According to rev-vdW-DF2, BF adsorbed on Ir(211) has a shortest bond from adsorbate B to surface Ir of 2.25 Å and a B-F bond length within the adsorbate of 1.34 Å.